Computed values

DFT (r2SCAN) predicts that Ir_Ru in Nb6RuIn intermetallic (No. 200) (1-in-4 replacement) has an a-axis length of 5.219 Å, an avg. dopant–NN distance (12 neighbors) of 2.899 Å and an atomic volume change ΔΩ/Ω_0 of 0.031 %.
DFT (PBEsol) gives S substituting for O (site 2 of 2) in CrO2 (Pnma) (12.5% S) a DOS within ~0.4 eV of E_F of 0.419 states/eV per atom, a spin polarisation near the Fermi level of 90.68 % and a maximum local spin moment of 2.164 μ_B.
mBEEF predicts that Cl_B in TaB (tantalum monoboride) (No. 63) (dopant: Cl, 25%) has a DOS within ~0.4 eV of E_F of 0.338 states/eV per atom.
EV93 gives AgCo3IrAl3 intermetallic (No. 99) a net magnetic moment μ of 0.62 μB per atom.
DFT (LDA) gives TaMoN2 (P-3m1) a DOS within ~0.2 eV of E_F of 0.369 states/eV per atom and a mean Fermi speed of 6.471 10⁵ m/s.
DFT (r2SCAN) gives Cu_Fe in Hf2Fe2Zn intermetallic (No. 127) (1-in-12 replacement) a DOS within ~0.4 eV of E_F of 0.731 states/eV per atom, a spin polarisation near the Fermi level of -6.11 %, a total spin moment per cell of 15.67 μ_B and a maximum local spin moment of 1.988 μ_B.
hybrid DFT (HSE06) predicts that N_C in titanium gallium carbide Ti2GaC (No. 160) (1-in-7 replacement) has a DOS within ~0.4 eV of E_F of 0.271 states/eV per atom.
DFT (PBEsol) predicts that La2ZnGa2 intermetallic (No. 12) has a bulk elastic modulus of 59 GPa.